Computed values

Q: What does MS0 give for a neutral Hf vacancy (site 3 of 3) in Hf3Nb3TiC7 (space group Cm) (42-atom cell, from the pure elements) (remark: doubtful: it includes the strain energy of another functional's geometry)?
A: The energy of formation is 7.9 eV.

Task: estimate the DFT (PBEsol) result for a neutral S vacancy (site 6 of 6) in Cd7ZnS6Se2 (space group P3m1) (48-atom cell, from the pure elements).
Answer: energy of formation 2.7 eV

Q: What does DFT-LDA give for a Nᵢ (q = 0) center in As₅B₃Ga₃N (space group P2, no. 3) (24-atom cell, from the pure elements) (remark: doubtful: it includes the strain energy of another functional's geometry)?
A: The energy of formation is -0.4 eV.

Q: What does HSE06 hybrid DFT give for a V_Ni (q = 0) center (8-fold site) in CuLaNi₃ (space group Imma, no. 74) (30-atom cell, from the pure elements) (remark: doubtful: it includes the strain energy of another functional's geometry)?
A: The energy of formation is 0.5 eV.

Q: What does DFT-LDA give for an Au_Ga (q = 0) center in Au₆Cu₂Ga (space group C2/m, no. 12) (36-atom cell, from the pure elements) (remark: doubtful: it includes the strain energy of another functional's geometry)?
A: The energy of formation is 0.4 eV.

Task: estimate the PET-OMat-S (machine-learned potential) result for a neutral La-on-Mg antisite in Mg3La3PdAu2 (space group P31m) (54-atom cell, from the pure elements).
Answer: energy of formation 0.4 eV

Task: estimate the DFT (PBEsol) result for a neutral Sb-on-Br antisite in CsSrSbBr6 (space group P312) (27-atom cell, from the pure elements).
Answer: energy of formation 3.8 eV

Task: estimate the r2SCAN+D4 result for a V_Ga (q = 0) center (site 1 of 2) in Ga₂MgSe₂Te₂ (space group P1, no. 1) (35-atom cell, from the pure elements) (remark: doubtful: it includes the strain energy of another functional's geometry).
Answer: energy of formation 2.9 eV